Calculated properties

At the r2SCAN level, orthorhombic WRu (Pmma) (non-spin-polarized) shows a density of 16.07 g/cm³, a cohesive energy of 7.03 eV/atom and a states at Fermi level of 0.967 per eV per atom.

According to r2SCAN, orthorhombic Y₂CoTi₂N₅ (Cmcm) has a density of 5.79 g/cm³, an energy above competing phases of 91 meV/atom, a cohesive energy of 6.13 eV/atom and a states at Fermi level of 0.19 per eV per atom.

According to r2SCAN, Zr2Cr3Si5 (Ima2) has a density of 5.12 g/cm³, an energy above competing phases of 174 meV/atom, a cohesive energy of 4.88 eV/atom and a states at Fermi level of 0.49 per eV per atom.

At the r²SCAN+U level, cubic V₄(BO₄)(PO₄) (F4̄3m) shows a density of 4.78 g/cm³ and an energy above competing phases of 141 meV/atom.